DFT results

Q: What does rVV10 give for C4H9P7 in P21/m, monoclinic?
A: The mean distance from the P site to its 2 nearest neighbours is 1.914 Å.

Task: estimate the DFT-HSE06 result for AgCsPRb in P21/m, monoclinic.
Answer: mean distance from the P site to its 2 nearest neighbours 2.454 Å

Q: What does HSE06+D3 give for C7H5P in Pc, monoclinic?
A: The mean distance from the P site to its 2 nearest neighbours is 1.718 Å.

Q: What does r2SCAN+D3(BJ) give for C8H18P2O4 in C2/m, monoclinic?
A: The mean distance from the P site to its 2 nearest neighbours is 1.628 Å.

Q: What does DFT-r2SCAN give for CrPS2 in C2/m?
A: The mean distance from the P site to its 2 nearest neighbours is 2.388 Å.